According to r2SCAN+rVV10, benzaldehyde adsorbed on amorphous HfO2 surface with an OH density of 6.7 nm⁻² (cell footprint 1.19 nm²) (remark: one patch of a glass that a learned potential made) has a shortest distance from the molecule's O to the surface's Hf of 2.36 Å and a q_Bader of the adsorbed molecule of 0.02 e.